Calculated properties

Calculations on Heusler Ru2TaGa (space group Fm-3m) with r2SCAN+rVV10 yield a formation energy of -0.66 eV/atom.

Calculations on cubic perovskite rubidium magnesium trifluoride (space group Pm-3m) with r2SCAN+rVV10 yield a formation energy of -3.60 eV/atom.

Calculations on Pb<sub>2</sub>BrCl<sub>3</sub> (space group Pmc2<sub>1</sub>) with r2SCAN+rVV10 yield a formation energy of -1.37 eV/atom.

With r²SCAN, we obtain for Ga<sub>2</sub>GeO<sub>5</sub> (space group C2/m) a formation energy of -1.96 eV/atom.